Crystal; Space group; Theory; Remark; Highest zone-center phonon frequency [cm⁻¹]
ordered Hf2Ge0.5Si0.5; I422; PBEsol; without LO-TO splitting; 329
Lu1 O8 Si2 Ta1; I-4; PET-OMAD-S (machine-learned potential); without LO-TO splitting; 858